Simulation summary

Q: What does rev-vdW-DF2 give for PH2 adsorbed on Rh(111) (remark: some starts fell apart, so it may be short-lived)?
A: The shortest bond from adsorbate P to surface Rh is 2.25 Å and the P-H bond length within the adsorbate is 1.43 Å.